DFT results

r2SCAN on HSE06 geometries run on diamond cubic silicon, gallium–gallium defect pair (Ga_Si–Ga_Si), charge -1, spin 1/2, about D3d symmetry, nucleus: Si with 4 Si at 2.35 to 2.36 Å, 5.87 Å from the atom with the most spin, mean of 6 alike finished: integrated spin magnetization in the atom's Voronoi volume = 0.013 electrons